Simulation summary

Compound  Space group  System  Functional  Energy of substitution [eV]
TaNb₃W₃Mo  R3m, #160  substitutional hafnium on the tantalum site (Hf_Ta), 1 in 4  hybrid DFT (HSE06)  0.78
barium bismuthate (BaBiO₃)  R3, #146  substitutional phosphorus on the bismuth site (P_Bi) (site 2 of 2), 1 in 8  DFT (r2SCAN)  -3.05